K2PdS2 (space group Immm) / PET-OMAD-S (machine-learned potential) / Hill shear modulus: 18.98 GPa / Hill Young's modulus E$_{H}$: 48.34 GPa / Poisson's ratio (Hill): 0.273 / longitudinal sound velocity v$_{l}$ (polycrystalline): 4.162 km/s / isotropic aggregate V$_{S}$: 2.325 km/s / elastic-constant Debye temperature T$_{D}$: 268.9 K